Computed values

orthorhombic CsNa2Bi in No. 59 | HSE06 | theoretical band gap E_g: 0.48 eV
RaZrO3 in Pm-3m, temperature: 300 | Boltzmann equation in PET-MAD (on a structure that the potential relaxed and DFT didn't) | directionally averaged lattice contribution to the thermal conductivity at 300 K (MLFF + BTE): 5.80 W/(m·K) | phonon thermal conductivity in the direction of highest conductivity at 300 K from Boltzmann transport calculations with an ML potential: 5.80 W/(m·K) | lattice thermal conductivity along the least conductive direction at 300 K (BTE, machine-learned potential): 5.80 W/(m·K) | lattice thermal conductivity anisotropy ratio κ_max/κ_min at 300 K (BTE, machine-learned potential): 1.00 | average isotopically pure lattice thermal conductivity at 300 K (BTE, machine-learning potential): 5.80 W/(m·K) | avg. phonon linewidth/frequency (300 K, BTE, ML potential): 2.9 %
Cs2PdBr4 in P4/mmm | r²SCAN+rVV10 (remark: with a line 88% as strong at 122 cm⁻¹) | strongest Raman mode frequency: 182 1/cm
hexagonal NaPd in No. 187 | r²SCAN | ΔE_f: -0.06 eV/atom